Simulation summary

Mg2TaWO6 (R3) was studied in r2SCAN+U, where its dE_g/dP equals -10.1 meV/GPa, its theoretical dE_g/d ln V equals 1.88 eV, its theoretical aV (lowest direct gap) equals 1.70 eV, its normalized volume derivative of the magnetic moment, (V/M)(dM/dV) equals 0.15 and its inverse volume compressibility equals 186 GPa.
sanbornite (BaSi2O5) was studied in DFT (r2SCAN), where its dE_g/dP equals 64.2 meV/GPa, its theoretical dE_g/d ln V equals -3.65 eV, its theoretical aV (lowest direct gap) equals -3.17 eV and its inverse volume compressibility equals 56.9 GPa.
Within DFT (r2SCAN), Ba3MgPtO6 (R-3c) is found to have a dE_g/dP of 18.8 meV/GPa, a theoretical dE_g/d ln V of -2.05 eV, a theoretical aV (lowest direct gap) of -1.89 eV and an inverse volume compressibility of 109 GPa.
Ba3SrNb2O9 (P6_3/m) was studied in DFT (r2SCAN), where its dE_g/dP equals -5.4 meV/GPa, its theoretical dE_g/d ln V equals 0.47 eV, its theoretical aV (lowest direct gap) equals 0.19 eV and its inverse volume compressibility equals 87.2 GPa.